CaAu4Zn6 in P-6m2 / DFT (r2SCAN) (remark: metallic, and in good metals electrons carry most of the heat) / bulk over shear modulus: 7.23 / longitudinal sound speed: 3.35 km/s / transverse sound speed: 1.14 km/s / mean sound speed: 1.30 km/s / Debye temperature: 148 K / minimum lattice thermal conductivity: 0.46 W/(m K)
YSc9Zr2 in P4/mmm / DFT (r2SCAN) (remark: metallic, and in good metals electrons carry most of the heat) / bulk over shear modulus: 1.78 / longitudinal sound speed: 5.18 km/s / transverse sound speed: 2.94 km/s / mean sound speed: 3.26 km/s / Debye temperature: 331 K / minimum lattice thermal conductivity: 0.71 W/(m K)
La2 Mg1 Sn9 in P4/mmm / DFT (r2SCAN) (remark: metallic, and in good metals electrons carry most of the heat) / bulk over shear modulus: 3.86 / longitudinal sound speed: 3.27 km/s / transverse sound speed: 1.44 km/s / mean sound speed: 1.62 km/s / Debye temperature: 161 K / minimum lattice thermal conductivity: 0.38 W/(m K)
Mg4IrPdSi2 in P-6m2 / DFT (r2SCAN) (remark: metallic, and in good metals electrons carry most of the heat) / bulk over shear modulus: 1.50 / longitudinal sound speed: 5.92 km/s / transverse sound speed: 3.51 km/s / mean sound speed: 3.89 km/s / Debye temperature: 452 K / minimum lattice thermal conductivity: 1.1 W/(m K)
CaY2GaN in P4/mmm / DFT (r2SCAN) (remark: metallic, and in good metals electrons carry most of the heat) / bulk over shear modulus: 1.21 / longitudinal sound speed: 6.11 km/s / transverse sound speed: 3.83 km/s / mean sound speed: 4.22 km/s / Debye temperature: 451 K / minimum lattice thermal conductivity: 0.99 W/(m K)
ScPd8Al2 in Immm / DFT (r2SCAN) (remark: metallic, and in good metals electrons carry most of the heat) / bulk over shear modulus: 2.86 / longitudinal sound speed: 4.96 km/s / transverse sound speed: 2.42 km/s / mean sound speed: 2.72 km/s / Debye temperature: 326 K / minimum lattice thermal conductivity: 0.88 W/(m K)
Co1 Ga4 Sm1 in Cmcm / DFT (r2SCAN) (remark: metallic, and in good metals electrons carry most of the heat) / bulk over shear modulus: 1.75 / longitudinal sound speed: 4.64 km/s / transverse sound speed: 2.64 km/s / mean sound speed: 2.94 km/s / Debye temperature: 339 K / minimum lattice thermal conductivity: 0.83 W/(m K)
La2 Mg4 Ni1 Ru1 in Amm2 / DFT (r2SCAN) (remark: metallic, and in good metals electrons carry most of the heat) / bulk over shear modulus: 2.83 / longitudinal sound speed: 3.94 km/s / transverse sound speed: 1.93 km/s / mean sound speed: 2.17 km/s / Debye temperature: 228 K / minimum lattice thermal conductivity: 0.54 W/(m K)